First-principles data

HSE06 hybrid DFT run on ScGaAlN3 (scandium gallium aluminum nitride) (P63mc), substitutional oxygen on the nitrogen site (ON) (next to 3 Al and 1 Sc), site fraction 1/18 (remark: doubtful: it includes the strain energy of another functional's geometry) finished: substitutional energy = -0.80 eV
GGA-PBEsol run on Hf3Nb4C2N5 (P1), P substituting for N (site 3 of 5), 1 in 10 (remark: doubtful: two programs disagree under PBEsol) finished: substitutional energy = 3.36 eV
r2SCAN+D4 run on Cd3Zn4Se7 (cadmium zinc selenide) (R3), substitutional copper on the cadmium site (CuCd), site fraction 1/6 (remark: doubtful: it includes the strain energy of another functional's geometry) finished: substitutional energy = 1.70 eV
optB88-vdW run on AlB2-type TaB2 (P6/mmm), substitutional cadmium on the tantalum site (CdTa), site fraction 1/24 (remark: doubtful: it includes the strain energy of another functional's geometry) finished: substitutional energy = 4.32 eV
PET-OMat-S (machine-learned potential) run on IrGe4 (iridium germanide) (P3121), substitutional molybdenum on the iridium site (MoIr), site fraction 1/6 finished: substitutional energy = 1.79 eV
MACE-MPA-0 (machine-learned potential) run on BeZn4S5 (beryllium zinc sulfide) (I-4m2), substitutional indium on the zinc site (InZn) (site 2 of 2), site fraction 1/20 finished: substitutional energy = 0.91 eV
LAK run on α-quartz GeO2 (P3121), substitutional cadmium on the germanium site (CdGe), site fraction 1/9 (remark: doubtful: it includes the strain energy of another functional's geometry) finished: substitutional energy = 6.30 eV
GGA-PBEsol run on Tl3BO3 (P63/m), substitutional silicon on the boron site (SiB), site fraction 1/4 finished: substitutional energy = 1.17 eV